First-principles data

Calculations on copper substituting for iron (next to 8 Fe) in Fe$_{5}$Co$_{3}$ (space group R$\bar{3}$m, rhombohedral) (sublattice concentration 1/20) with SOGGA yield a density of states within about 0.4 eV of the Fermi energy of 0.698 states/eV per atom, a DOS spin polarization near E$_{F}$ of -49.13 %, a total magnetization of the cell of 71.61 μ_B and a highest spin magnetic moment among all atomic sites of 2.741 μ_B. With HSE06, we obtain for lutetium substituting for iridium in IrO$_{2}$ (space group P4$_{2}$/mnm, tetragonal) (sublattice concentration 1/8) a density of states within about 0.4 eV of the Fermi energy of 0.354 states/eV per atom.